DFT results

bare (100) face of TiN vs. amorphous SiO2 with 4.1 OH per nm², initial uptake of tricarbonyl(cycloheptatriene)molybdenum after the inhibitor butanethiol (100 Pa; a layer with a one-molecule gap in each cell wherever it stays), precursor partial pressure 10 Pa / transition-state theory on optB88-vdW//r²SCAN+rVV10 (no better than guessing on published processes) (remark: r2SCAN+rVV10 missed its lab check on sticking probabilities; first steps on ideal surfaces, not a film's selectivity; one patch of a glass that a learned potential made; the limits are for a further step that takes 1 s or no time; the slab has a lower form; this approach missed its lab check on selectivity; uptake on SiO2 may be too low; uptake on TiN(100) is rough) / lower limit of lg(r_TiN(100)/r_SiO2) at 150 °C -35.4 / lower limit of lg(r_TiN(100)/r_SiO2) at 250 °C -27.2 / lower limit of lg(r_TiN(100)/r_SiO2) at 350 °C -23.1 / upper bound on log10(r_TiN(100)/r_SiO2) at 150 °C -31.7 / upper bound on log10(r_TiN(100)/r_SiO2) at 250 °C -23.6 / upper bound on log10(r_TiN(100)/r_SiO2) at 350 °C -18.0